With DFT-r2SCAN, we obtain for MgMn4S8 (space group #166) a plasma energy ħω_p of 1.59 eV, a r.m.s. Fermi speed of 2.84 ×10⁵ m/s, a figure of merit ρ_0λ of 56.6 ×10⁻¹⁶ Ω m², a lowest plasma frequency ω_p of 1.05 eV, a max. plasma freq. of 1.80 eV and a ρ × λ (best axis) of 45.0 ×10⁻¹⁶ Ω m². With r2SCAN+rVV10, we obtain for C18H8N5S2 (space group #11) a plasma energy ħω_p of 0.75 eV, a r.m.s. Fermi speed of 1.45 ×10⁵ m/s, a figure of merit ρ_0λ of 131 ×10⁻¹⁶ Ω m², a lowest plasma frequency ω_p of 0.09 eV, a max. plasma freq. of 1.30 eV and a ρ × λ (best axis) of 44.3 ×10⁻¹⁶ Ω m².